Computed values

[WC] RbSnInBr4Cl2 (space group C2): ΔH_f = -1.21 eV atom⁻¹